Computed values

Within DFT-PBEsol, KMnH3 in Pm-3m (spins alternating (110) planes) is found to have a mean atomic volume of 11.7 Å^3/atom. ordered Sr0.5Ca1.5HgSn in P-4m2 was studied in DFT-PBE, where its mean atomic volume equals 29.6 Å^3/atom. Within AM05, ordered inverse spinel Mg2TiO4 is found to have a mean atomic volume of 10.8 Å^3/atom. Pb5SnSe6 in P2/m (+1.6% biaxial strain in the (010) plane) was studied in GFN1-xTB (tight binding), where its mean atomic volume equals 25.8 Å^3/atom. Within DFT-PBEsol, Ru5Cu2Al7 in P4/mmm (+1.6% biaxial strain in the (001) plane) is found to have a mean atomic volume of 13.4 Å^3/atom. Within PET-OMAD-S+D3(BJ) (machine-learned potential), Bi4Te2Se in R-3m (+0.8% uniaxial strain along [1-100]) is found to have a mean atomic volume of 30.5 Å^3/atom. Within Stillinger-Weber (force field), Cd2HgS2Se in P3m1 (+0.8% biaxial strain in the (0001) plane) is found to have a mean atomic volume of 26.2 Å^3/atom. Within DFT (LDA), YPtBi in F-43m (-3% biaxial strain in the (111) plane) is found to have a mean atomic volume of 23.2 Å^3/atom. Ca2ZnO2Cl2 in I4/mmm (at 10 GPa) was studied in DFT-r2SCAN, where its mean atomic volume equals 14.7 Å^3/atom. Within PET-OMAD-S (machine-learned potential), TiSnS4 in Imma (-0.75% biaxial strain in the (100) plane) is found to have a mean atomic volume of 20.8 Å^3/atom. TlSnF3 in Pm-3m (at 1.5 GPa) was studied in DFT-PBE, where its mean atomic volume equals 20.3 Å^3/atom. K2NiF4-type Sr2MoO4 (at 4 GPa) was studied in PET-OMAD-S (machine-learned potential), where its mean atomic volume equals 13.4 Å^3/atom.